Relaxed structures from a DFT study of these cases:
- a Si dangling bond (backed by two O and one Si) with added O near the interface of SiO2 on Si(001) (model 2)
- a Si dangling bond (backed by two O and one Si) near the interface of SiO2 on Si(001) (model 2)

They can include metastable forms and reference structures, such as a clean host or a free molecule. Learned potentials proposed many of the starting structures, and made any amorphous part.

A periodic cell (H5O85Si167, charge -1), relaxed in HSE06:
257
Lattice="12.1738 0 0 0 12.1738 0 0.0833 -0.0539 29.9199" pbc="T T T"
H 12.094 8.162 0.075
Si 9.044 6.933 0.224
Si 7.027 10.736 0.561
Si 4.107 5.244 0.677
O 7.832 7.913 0.691
Si 0.928 0.4 0.845
O 8.599 5.559 0.948
Si 10.054 2.998 1.115
O 3.891 6.792 1.083
Si 11.139 7.74 1.111
H 3.527 1.219 1.165
Si 4.914 1.746 1.243
Si 0.013 4.088 1.241
O 2.042 11.421 1.168
Si 10.908 11.63 1.29
O 2.987 9.091 1.902
Si 7.311 8.832 1.963
Si 6.152 0.041 2.231
Si 1.128 2.329 2.314
Si 8.735 4.581 2.254
Si 4.742 3.751 2.377
Si 3.544 7.644 2.43
Si 9.921 1.139 2.504
Si 12.043 6.059 2.482
Si 10.988 9.639 2.487
Si 2.513 10.553 2.47
Si 6.739 4.26 3.549
Si 5.588 7.995 3.525
Si 9.027 9.176 3.638
Si 4.356 11.484 3.626
Si 7.93 0.649 3.654
Si 2.96 2.995 3.684
Si 1.793 6.666 3.71
Si 10.27 5.448 3.84
Si 0.636 10.208 3.839
Si 11.646 1.804 3.891
Si 6.132 6.114 4.906
Si 3.68 1.153 4.979
Si 7.308 2.466 5.002
Si 4.941 9.705 5.03
Si 8.491 10.981 5.032
Si 2.392 4.827 5.053
Si 9.636 7.34 5.059
Si 0.048 12.092 5.136
Si 10.97 3.645 5.172
Si 1.224 8.416 5.176
Si 4.293 5.463 6.309
Si 1.897 0.549 6.417
Si 5.488 1.813 6.356
Si 9.11 3.021 6.436
Si 7.856 6.688 6.416
Si 11.503 7.874 6.437
Si 3.106 9.079 6.408
Si 6.706 10.344 6.417
Si 10.337 11.524 6.411
Si 0.62 4.258 6.489
Si 6.097 -0.004 7.743
Si 4.883 3.643 7.717
Si 3.687 7.254 7.744
Si 9.741 1.179 7.764
Si 1.254 2.383 7.767
Si 8.5 4.858 7.775
Si 12.148 6.077 7.817
Si 7.28 8.513 7.778
Si 10.939 9.712 7.786
Si 2.486 10.906 7.772
Si 7.924 0.564 9.109
Si 11.59 1.764 9.113
Si 3.071 3.016 9.112
Si 6.683 4.234 9.13
Si 1.842 6.696 9.114
Si 5.465 7.897 9.138
Si 9.112 9.098 9.13
Si 0.626 10.318 9.109
Si 4.293 11.552 9.12
Si 10.328 5.446 9.153
Si 2.45 4.854 10.446
Si 3.67 1.181 10.488
Si 7.289 2.37 10.457
Si 10.96 3.587 10.458
Si 6.091 6.08 10.486
Si 9.73 7.292 10.493
Si 1.238 8.518 10.491
Si 4.871 9.738 10.491
Si 8.533 10.927 10.488
Si 12.2 12.12 10.501
Si 9.127 2.944 11.786
Si 0.624 4.229 11.784
Si 4.261 5.46 11.826
Si 11.564 7.916 11.833
Si 6.699 10.353 11.833
Si 1.861 0.541 11.868
Si 5.487 1.768 11.858
Si 7.911 6.699 11.852
Si 3.044 9.166 11.863
Si 10.374 11.483 11.86
Si 1.28 2.421 13.134
Si 8.491 4.78 13.085
Si 12.14 6.052 13.113
Si 3.661 7.315 13.147
Si 9.724 1.13 13.178
Si 4.905 3.627 13.171
Si 7.351 8.579 13.198
Si 11.007 9.694 13.296
Si 2.429 10.922 13.343
Si 6.038 12.11 13.256
Si 11.616 1.78 14.412
Si 10.284 5.395 14.415
Si 1.775 6.734 14.417
Si 3.111 2.99 14.518
Si 6.738 4.209 14.533
Si 5.51 7.936 14.479
Si 7.891 0.527 14.56
Si 9.156 9.151 14.651
Si 4.263 11.479 14.733
Si 0.605 10.313 14.773
Si 10.989 3.583 15.734
Si 2.566 4.956 15.671
Si 6.358 6.174 15.766
Si 9.4 7.082 15.795
Si 7.376 2.392 15.891
Si 12.167 0.14 15.979
Si 3.721 1.242 16
Si 1.114 8.328 16.055
Si 4.872 9.552 16.067
Si 8.527 10.986 16.061
O 7.884 6.603 16.354
Si 0.628 4.454 16.915
Si 4.265 5.969 17.009
Si 9.366 2.61 17.144
Si 10.117 0.29 17.181
Si 11.372 7.217 17.191
Si 1.809 0.883 17.321
Si 5.632 1.792 17.344
Si 3.241 8.183 17.273
Si 6.795 9.987 17.375
O 12.126 5.815 17.553
O 5.361 3.174 18.19
H 2.145 11.928 18.22
O 6.114 0.587 18.257
Si 1.485 2.977 18.477
O 9.187 3.411 18.594
Si 4.333 4.319 18.687
O 10.882 7.698 18.654
O 3.006 8.482 18.867
O 2.913 3.588 18.976
O 10.223 10.157 18.978
Si 6.051 11.271 19.205
Si 7.007 8.549 19.258
Si 10.595 11.688 19.317
O 6.288 7.087 19.501
Si 10.105 8.7 19.637
O 4.476 11.547 19.641
O 0.532 2.933 19.785
O 8.547 8.338 19.827
O 12.145 11.825 19.815
O 6.064 9.625 19.989
O 4.863 4.938 20.08
Si 8.953 3.266 20.197
O 7.113 11.768 20.352
O 7.994 2.017 20.463
Si 2.947 8.341 20.479
O 9.711 0.036 20.565
Si 5.374 6.37 20.635
O 2.346 0.109 20.906
O 10.366 2.993 20.922
O 8.258 4.536 20.939
O 1.434 7.913 20.905
Si 8.216 0.509 21.001
O 4.062 7.269 20.991
O 10.974 8.734 20.993
Si 3.65 11.301 20.979
Si 0.764 0.015 21.188
Si 11.937 2.814 21.186
O 3.163 9.774 21.159
Si 12.202 7.959 21.702
O 0.162 1.381 21.806
O 11.696 6.433 21.829
O 6.288 5.976 21.931
O 0.177 3.924 22.267
Si 7.348 4.793 22.267
O 0.581 11.038 22.28
O 4.537 11.636 22.287
H 8.153 0.466 22.466
O 6.621 3.406 22.72
Si 12.009 5.332 22.948
O 0.159 8.672 23.164
Si 12.222 10.24 23.549
O 8.252 5.215 23.557
O 4.998 1.56 23.716
Si 4.611 0 23.785
O 1.132 5.827 23.753
O 10.703 10.736 23.821
O 10.811 5.294 24.015
Si 6.123 2.645 24.056
O 3.168 11.96 24.487
Si 9.416 4.797 24.603
O 5.717 11.414 24.677
O 7.328 1.885 24.844
O 9.549 3.189 24.762
O 8.206 10.628 24.81
O 0.973 10.539 24.854
O 5.46 3.749 25.024
O 3.218 5.232 25.034
O 5.594 6.361 24.96
O 6.311 8.883 24.983
Si 9.721 11.099 25.043
O 9.65 0.541 25.238
Si 1.636 5.417 25.21
Si 6.724 10.392 25.376
Si 8.829 1.923 25.451
Si 4.734 5.095 25.479
Si 2.381 11.006 25.507
O 0.968 3.989 25.634
Si 6.023 7.601 25.896
O 3.283 9.723 25.91
O 9.173 5.482 26.06
O 1.266 6.621 26.233
O 10.305 10.201 26.255
O 2.891 2.446 26.582
Si 1.365 2.92 26.789
O 7.34 7.237 26.757
O 0.434 1.571 26.86
O 4.82 7.901 26.931
O 2.123 11.762 26.91
O 8.77 2.213 27.04
O 6.672 10.528 27.011
O 4.739 5.13 27.098
H 3.612 2.659 27.179
Si 8.258 6.019 27.278
Si 3.711 9.002 27.299
O 12.011 8.514 27.525
Si 1.08 7.439 27.615
Si 11.12 9.885 27.596
Si 0.886 0.24 27.701
O 7.3 4.796 27.765
O 11.993 11.219 27.891
O 2.412 8.303 27.955
O 5.42 2.9 28.095
Si 5.765 4.49 28.146
O 1.144 3.709 28.166
O 5.492 0.276 28.298
O 4.418 10.037 28.338
Si 5.829 10.853 28.379
O 9.28 0.152 28.538
O 9.125 6.577 28.536
Si 8.867 1.716 28.554
O 0.907 6.29 28.763
O 9.999 9.788 28.786
Si 5.852 1.66 29.058
O 1.258 0.741 29.199
O 7.443 1.81 29.306
Si 1.297 4.798 29.323
O 9.856 2.645 29.428
O 5.47 5.113 29.599
Si 9.389 11.089 29.614
O 2.859 4.736 29.796
